[r2SCAN meta-GGA] Ba1 Mo6 O12 (space group R3̄, #148), (0001) surface (remark: on (0001), next to Mo): barrier to splitting gaseous H2 in r2SCAN = 0.51 eV, barrier to splitting adsorbed H2 in r2SCAN = 0.60 eV, transition-state energy for splitting H2 in r2SCAN = 0.51 eV